{"formula": "Pd2Al3", "sg": "P-3m1", "case": "free-standing 0.76 nm diameter [2-1-10] nanowire, 12 atoms per repeat, as Al7Pd5, 300 K, current along the wire", "xc": "PBEsol on rescaled r²SCAN geometries", "remark": "not checked against measurements; partly reconstructed from the ideal cut", "ballistic conductance at -0.2 eV relative to the Fermi level [G₀]": 2.66, "ballistic conductance at -0.1 eV relative to the Fermi level [G₀]": 2.26, "ballistic conductance at +0.1 eV relative to the Fermi level [G₀]": 3.30, "ballistic conductance at +0.2 eV relative to the Fermi level [G₀]": 3.14}